Calculated properties

| compound | symmetry | system | theory | result |
|---|---|---|---|---|
| Cd2GeSe4 | Fmm2, #42 | - | r2SCAN meta-GGA | median energy of optical excitations 5.208 eV |
| ordered Cs0.75Rb0.25Br | I4/mmm, #139 | barium atom occupying a rubidium lattice site, substituted fraction x = 1/5 | DFT-LDA | computed largest energy gap near the Fermi level 3.788 eV; computed occupied-unoccupied gap 0.000 eV |
| Mo3Ga4 | Immm, #71 | - | SevenNet-0 (machine-learned potential) | heat of formation -0.1 eV/atom |
| Pd8Al2Sb | C2/m, #12 | (100) surface plane, 13.2 Å thick | HSE06 hybrid DFT | computed E_g 0.0 eV |